First-principles data

Q: What does r2SCAN-D4//ωB97X-D3(BJ) give for the gas-phase dissociative electron attachment e⁻ + Ga(allyl)Me → GaMe + allyl⁻ (remark: not checked against measurements)?
A: The thermochemical threshold energy at 0 K is 0.46 eV.

Q: What does r2SCAN-D4//ωB97X-D3(BJ) give for the SiH3⁺ + Al(SiH3) + 2e⁻ fragmentation channel of gas-phase Al(SiH3)2 under electron impact (remark: not checked against measurements)?
A: The thermochemical threshold energy at 0 K is 10.21 eV.

Q: What does CCSD(T)//ωB97X-D3(BJ) give for the reaction MnBr(CO)(g) + e⁻ → Mn(CO)⁺(g) + Br⁻(g) + e⁻ (remark: not checked against measurements; spin-contaminated)?
A: The thermochemical threshold energy at 0 K is 6.92 eV.

Task: estimate the B2GP-PLYP-D3(BJ)//ωB97X-D3(BJ) result for electron-impact production of F⁺ from gaseous ReF with neutral Re and 2 free electrons in the final state (remark: not checked against measurements; includes a large, rough spin-orbit shift; a ground state's spin is unsure).
Answer: thermochemical threshold energy at 0 K 21.79 eV